Computed values

formula, space group, case, functional, remark, surface energy per unit area [J/m2]
pentatitanium trisilicide (Ti5Si3), "P6_3/mcm, hexagonal", "(10-10) facet, outer planes as cut: Si2/Ti2/Ti2/Ti2Si2 at depths of 0.0/0.4/0.9/2.5 Å", rev-vdW-DF2, not checked against measurements, 2.4